DFT results

| crystal | case | theory | softest optical mode frequency at q = 0 (negative if unstable) [cm^-1] |
|---|---|---|---|
| 2H-silicon | applied [11̄00]–[0001] shear of +4.5% | LDA | 93.53 |
| high-pressure clinoenstatite (magnesium metasilicate) | -1.5% isotropic strain within the (001) plane | rigid-ion Morse (force field) | 102.9 |